Computed values

formula & symmetry & method & formation energy [eV per atom] \\
\hline
trigonal C$_6$Mo$_3$Ti$_2$W & P$\bar{3}$m1, #164 & r²SCAN & -0.33 \\